When Zr3Fe2Cu [Cmmm, No. 65] (-1% equibiaxial strain in (001)) is calculated with BEEF-vdW, the electronic DOS in a window of about ±0.2 eV centered on the Fermi energy is 0.715 states/eV per atom. We ran rMS-RPBEl on HgSn4Se5 [R-3m] and found that its electronic DOS in a window of about ±0.2 eV centered on the Fermi energy is 0.112 states/eV per atom. When Cr2N [P42/mnm, No. 136] is calculated with HISS, the theoretical bandgap energy is 0.00 eV. Experiment gives Cr2N (P-31m) a band gap of 0 eV (metallic, no gap). When Ag4SrCS [P-6m2, No. 187] is calculated with HSEsol, the theoretical bandgap energy is 0.00 eV. When Co9ZnGa2 [P4/mmm, No. 123] is calculated with PBEsol, the RI at 589 nm is 2.428. When Mg2PtGaO6 [R3] is calculated with SCAN, the electronic DOS in a window of about ±0.2 eV centered on the Fermi energy is 0.501 states/eV per atom. When Si2CP4 [Aea2, No. 41] is calculated with rMS-RPBEl (remark: doubtful: it includes the strain energy of another functional's geometry), the enthalpy of formation is 0.31 eV per atom. We ran OFR2 on ZrAgGa [P63/mmc, No. 194] and found that its enthalpy of formation is -0.33 eV per atom. We ran MACE-MPA-0 (machine-learned potential) on UCo4Sn [F-43m, No. 216] and found that its enthalpy of formation is -0.10 eV per atom. When AgCuCdSiTe4 [I-4, No. 82] is calculated with PET-OMat-S (machine-learned potential), the minimum optical phonon frequency ω_min at the Γ point (imaginary modes negative) is 32.56 cm⁻¹. We ran vdW-DF2 on Zr2V2C3N [R-3m, No. 166] and found that its electronic DOS in a window of about ±0.2 eV centered on the Fermi energy is 0.391 states/eV per atom. We ran r2SCAN on RhPdAs [P-62m, No. 189] (uniaxially strained by -2% along [0001]) and found that its unit cell dimension a is 6.494 Å, its c-axis length is 3.648 Å, its density is 10.63 g/cm^3, its mean nearest-neighbor separation is 2.478 Å, its minimum first-shell coordination distance d_min of As is 2.418 Å and its maximum first-shell As–neighbour separation r_max is 2.702 Å. We ran PBEsol+DMFT on HfZr2Ni4Ge4 [Immm] (-1% uniaxial strain along [100]) and found that its largest long-lived d-shell local moment in the paramagnetic state is 0.058 Bohr magnetons, its largest instantaneous d-shell magnetic moment is 1.000 Bohr magnetons and its effective mass enhancement is 1.198. When Sr4CoAg3 [R-3m, No. 166] is calculated with PBEsol+SOC (remark: not the ground state), the electronic DOS in a window of about ±0.2 eV centered on the Fermi energy is 1.210 states/eV per atom, the maximum local spin moment is 1.367 Bohr magnetons and the maximum on-site orbital magnetic moment (absolute value) is 0.280 Bohr magnetons. We ran HSE06 on NbW3Co8 [P-4m2] and found that its theoretical bandgap energy is 0.00 eV. We ran PET-OMAD-S (machine-learned potential) on LaScAg2Cd2Sb4 [P3m1] and found that its enthalpy of formation is -0.41 eV per atom.